formula & symmetry & case & method & remark & isotropic ⁶⁷Zn hyperfine coupling a [MHz] & axial ⁶⁷Zn hyperfine coupling b (A∥ = a + 2b) [MHz] \\
\hline
InGaZnO$_4$ (IGZO) & P2/m & (Zn$_{\mathrm{Ga}}$ + Zn$_{\mathrm{Ga}}$) complex, Ga and Zn ordered in rows, charge -1, spin 1/2, about Cs symmetry, nucleus: Zn with 4 O at 1.96 to 2.04 Å, part of the defect, 2.04 Å from the atom with the most spin, mean of 2 alike & r²SCAN on HSE06 geometries & the isotropic part lacks core polarization & -13.0 & -0.90 \\